Simulation summary

| Crystal | System | Method | Remark | Segregation energy from an interstitial site in bulk MoSi2 (negative if bound) [eV] |
|---|---|---|---|---|
| interstitial B at the metastable form of the coincidence interface of tetragonal MoSi2(110) with O-terminated α-quartz SiO2(0001) | most stable interstitial site, one solute atom per 1.59 nm², matched at 9:7 surface cells, rotated by 19°, SiO2 strained by 4.4% and 4% | DFT (r2SCAN) | not checked against measurements; an idealized interface, with no sites tried inside the SiO2; the partner has distorted; the clean interface may be only metastable; the host has moments that may be an artifact | -2.08 |